Calculated properties

AlTi2O5 (space group Cmcm, No. 63) by r2SCAN+U -> mean electron mass 2.30 electron masses
RbNa2BiCl6 (space group R3, No. 146) by r2SCAN+rVV10 -> mean electron mass 1.40 electron masses
PuOBr (plutonium(III) oxybromide) (space group P4/nmm, No. 129) by DFT-r2SCAN -> mean electron mass 6.60 electron masses
C14H28CdN2O12S2 (space group P-1, No. 2) by r2SCAN+rVV10 -> mean electron mass 1.90 electron masses
SrCoAs2O7 (space group P21/c) by r2SCAN+U -> mean electron mass 0.51 electron masses
C6H9Cl3O (space group P2_1/c, No. 14) by r2SCAN+rVV10 -> mean electron mass 9.60 electron masses
ScGaS3 (space group Pnma, No. 62) by DFT-r2SCAN -> mean electron mass 1.80 electron masses
Ag2InBS4 (space group I-4, No. 82) by DFT-r2SCAN -> mean electron mass 0.22 electron masses
KYGeCl6 (space group P-31c, No. 163) by r2SCAN+rVV10 -> mean electron mass 6.30 electron masses
YBeF5 (space group C2/c, No. 15) by DFT-r2SCAN -> mean electron mass 0.64 electron masses
Ba3BeZr6Cl18 (space group R-3c) by r2SCAN+rVV10 -> mean electron mass 5.30 electron masses
CoSc2IO8 (space group Cmmm) by DFT-r2SCAN -> mean electron mass 19.00 electron masses
C14H20Br3IN2 (space group C2/c, No. 15) by r2SCAN+rVV10 -> mean electron mass 32.00 electron masses
SnVF4 (space group Cmmm) by r2SCAN+U -> mean electron mass 0.72 electron masses
Zn2MnBr8 (space group C2/m, No. 12) by r2SCAN+U+rVV10 -> mean electron mass 3.70 electron masses
3R-copper indium oxide by DFT-r2SCAN -> mean electron mass 0.51 electron masses
Sr2CaWO6 (space group I4/m) by DFT-r2SCAN -> mean electron mass 1.10 electron masses
Li5NiF8 (space group Cmmm) by r2SCAN+U -> mean electron mass 4.70 electron masses
Ni2Mn3W(PO4)6 (space group P1, No. 1) by r2SCAN+U -> mean electron mass 2.30 electron masses
Na3AuO (space group Pm-3m) by DFT-r2SCAN -> mean electron mass 0.29 electron masses
TiP4O12 (space group C2/c) by DFT-r2SCAN -> mean electron mass 16.00 electron masses
Li2MnP4O12 (space group Pnma, No. 62) by r2SCAN+U -> mean electron mass 0.58 electron masses
PaFeH6 (space group R-3m, No. 166) by DFT-r2SCAN -> mean electron mass 5.90 electron masses
Cr2S2ICl (space group Pmm2, No. 25) by r2SCAN+rVV10 -> mean electron mass 0.65 electron masses
B1 yttrium(III) nitride by DFT-r2SCAN -> mean electron mass 0.23 electron masses
Ho2UO6 (space group Immm, No. 71) by DFT-r2SCAN -> mean electron mass 3.60 electron masses
RbSbF6 (rubidium hexafluoroantimonate) (space group R-3, No. 148) by DFT-r2SCAN -> mean electron mass 0.87 electron masses
Ca2LaFe2GaO8 (space group Pm) by r2SCAN+U -> mean electron mass 17.00 electron masses
Mn3In2Br8 (space group C2/m, No. 12) by r2SCAN+U+rVV10 -> mean electron mass 3.50 electron masses
K2Mn(SO4)2·2H2O (space group P-1, No. 2) by r2SCAN+U -> mean electron mass 0.53 electron masses
LaCuFeO4(O2) (space group P1, No. 1) by r2SCAN+U -> mean electron mass 25.00 electron masses
CoSeO3·H2O (space group P2_1/c, No. 14) by r2SCAN+U+rVV10 -> mean electron mass 35.00 electron masses